Computed values

Crystal & System & Method & Remark & Solute binding energy at the most stable site relative to a substitutional site in bulk TiSi$_{2}$, negative if bound [eV] \\
\hline
TiSi$_{2}$ (Strukturbericht C54), (101) twin boundary, B on Si site & one solute atom per 0.80 nm², Miller indices for the setting with short a, intermediate b and long c & RPBE & not checked against measurements & -0.67 \\